Simulation summary

Task: estimate the DFT-HSE06 result for ordered Sn0.5Si0.5O2 (space group P222_1).
Answer: E_f -2.10 eV atom⁻¹